Q: What does PBE give for germanium replacing antimony (site 1 of 2) in In3As2Sb (Pm) (substitution level 1/4)?
A: The lattice constant a is 7.755 Å, the unit-cell parameter b is 4.410 Å, the lattice constant c is 10.97 Å, the average of the 4 shortest interatomic distances from the doping site is 2.667 Å and the volume change per atom is -1.748 %.

Task: estimate the PBE+D3(BJ) result for W2S3Se (Cm).
Answer: lattice constant a 12.40 Å, unit-cell parameter b 3.188 Å, lattice constant c 5.517 Å, ρ_calc 8.352 g/cc, average nearest-neighbor distance ⟨d_NN⟩ 2.426 Å and conventional unit cell angle β 98.38 °

Task: estimate the PBEsol result for O substituting for N in Cu3NF3 (Pm-3m) (1 in 4).
Answer: lattice constant a 4.160 Å, average of the 6 shortest interatomic distances from the doping site 2.164 Å and volume change per atom 0.927 %

Task: estimate the PBEsol result for CdZnO2 (R3m).
Answer: lattice constant a 3.366 Å, lattice constant c 17.02 Å, ρ_calc 6.258 g/cc, average nearest-neighbor distance ⟨d_NN⟩ 2.018 Å and shortest interatomic distance 1.937 Å